Calculated properties

crystal, space group, method, remark, energy of formation [eV/atom]
Zr3SOSe3Te, Cm, HSE06+D3(BJ), doubtful: it includes the strain energy of another functional's geometry, -1.75
LuYF6, Fm-3m, DFT (PBEsol), -, -4.05
Sn3Pt2, R-3c, r²SCAN+SOC, doubtful: it includes the strain energy of another functional's geometry, -0.44
GaFe6Mn, P-6m2, PET-OMat-S (machine-learned potential), -, 0.02
Al3Ir2Ca2, C2/m, OFR2, doubtful: it includes the strain energy of another functional's geometry, -0.72
Sn4S5, I4/m, r2SCAN meta-GGA, -, -0.41
Sn2ZnAu3Sc3, Amm2, AM05, doubtful: it includes the strain energy of another functional's geometry, -0.68
Al3Cu2Sr4, C2/m, DFT-LDA, -, -0.18
GaAg2PdF6, P-1, DFT (PBEsol), -, -1.49
Ag5SrSe4, Immm, r2SCAN meta-GGA, -, -0.51
AlGaGeO5, Cmc21, r2SCAN meta-GGA, -, -2.36
VTa2Si2, P4/mbm, MACE-MPA-0 (machine-learned potential), -, -0.55